Computed values

CaV3O8 (C2/m) / spin-polarised G₀W₀@HSE06 (with r2SCAN+U's spin-orbit coupling added) / energy separation between spin-up and spin-down conduction band minima from one-shot GW on HSE06 with spin-orbit interaction: 0.41 eV / HSE06+G0W0 band gap with spin-orbit coupling: 2.64 eV / E(lowest empty d) − E_CBM (G₀W₀/HSE06 + SOC): 0.00 eV
GeV2O6 (P-1, No. 2) / spin-polarised G₀W₀@HSE06 (with r2SCAN+U's spin-orbit coupling added) / energy separation between spin-up and spin-down conduction band minima from one-shot GW on HSE06 with spin-orbit interaction: 0.56 eV / HSE06+G0W0 band gap with spin-orbit coupling: 2.24 eV / E(lowest empty d) − E_CBM (G₀W₀/HSE06 + SOC): 0.00 eV
Na4CuO3 (Cc, No. 9) / spin-polarised G₀W₀@HSE06 (with r2SCAN+U's spin-orbit coupling added) / energy separation between spin-up and spin-down conduction band minima from one-shot GW on HSE06 with spin-orbit interaction: 0.09 eV / HSE06+G0W0 band gap with spin-orbit coupling: 4.17 eV / E(lowest empty d) − E_CBM (G₀W₀/HSE06 + SOC): 0.55 eV
Mn3O4 (I41/amd) / spin-polarised G₀W₀@HSE06 (with PBEsol+U's spin-orbit coupling added) / energy separation between spin-up and spin-down conduction band minima from one-shot GW on HSE06 with spin-orbit interaction: 0.00 eV / HSE06+G0W0 band gap with spin-orbit coupling: 3.36 eV / E(lowest empty d) − E_CBM (G₀W₀/HSE06 + SOC): 0.00 eV
NiGaO3 (P-1, No. 2) / spin-polarised G₀W₀@HSE06 (with r2SCAN+U's spin-orbit coupling added) / energy separation between spin-up and spin-down conduction band minima from one-shot GW on HSE06 with spin-orbit interaction: 0.00 eV / HSE06+G0W0 band gap with spin-orbit coupling: 2.52 eV / E(lowest empty d) − E_CBM (G₀W₀/HSE06 + SOC): 0.00 eV
Zn2V3O8 (P63mc) / spin-polarised G₀W₀@HSE06 (with r2SCAN+U's spin-orbit coupling added) / energy separation between spin-up and spin-down conduction band minima from one-shot GW on HSE06 with spin-orbit interaction: 0.36 eV / HSE06+G0W0 band gap with spin-orbit coupling: 2.53 eV / E(lowest empty d) − E_CBM (G₀W₀/HSE06 + SOC): 0.00 eV